{"formula": "Zr8PdPt7Sn2Ge2Si4", "sg": "Cm", "xc": "DFT-r2SCAN", "calculated band gap [eV]": 1.17}
{"formula": "CrIr5", "case": "thin (10-10)-oriented layer, approximately 12 Å in thickness, {11-20}-oriented with respect to the parent hexagonal axes", "xc": "DFT-r2SCAN", "calculated band gap [eV]": 0.00}
{"formula": "NbBC", "sg": "P-6m2", "xc": "DFT-PBEsol", "calculated band gap [eV]": 0.00}
{"formula": "IrCo2NiGa4 (11-20)", "sg": "R-3m", "case": "10.3 Å slab", "xc": "DFT-HSE06", "calculated band gap [eV]": 0.00}
{"formula": "LiGdS2", "sg": "R-3m", "xc": "B3LYP", "calculated band gap [eV]": 2.83}
{"formula": "K2MnCl4Br2", "sg": "I4/mmm", "xc": "HISS", "calculated band gap [eV]": 1.47}
{"formula": "Sr3AuIn3Ge2 (10-10)", "sg": "P-62m", "case": "19.6 Å slab", "xc": "DFT-HSE06", "calculated band gap [eV]": 0.00}
{"formula": "tetragonal ZrOS", "sg": "P4/nmm", "xc": "B1WC", "calculated band gap [eV]": 1.64}
{"formula": "AuHgS", "sg": "C2/m", "xc": "HSE12", "calculated band gap [eV]": 1.80}
{"formula": "B2 VRu (110)", "sg": "Pm-3m", "case": "12.6 Å slab", "lab value": "bulk VRu (CsCl type, Pm-3m): band gap = 0 eV (a metal, no gap)", "xc": "DFT-HSE06", "calculated band gap [eV]": 0.00}
{"formula": "ordered Rb0.5Li0.5Br (100)", "sg": "Immm", "case": "10.7 Å slab", "xc": "DFT-r2SCAN", "calculated band gap [eV]": 4.69}
{"formula": "La5Ir2Zn5", "case": "thin (100)-oriented layer, around 12 Å in thickness, indices relative to the ordered structure's axes, outermost La exchanged for Sc", "xc": "DFT-HSE06", "calculated band gap [eV]": 0.00}